First-principles data

Within WC, ordered Si$_{0.5}$Ge$_{0.5}$C$_7$ in Imm2 ((100) in-plane biaxial strain of +1.5%) is found to have a calculated energy band gap of 1.17 eV.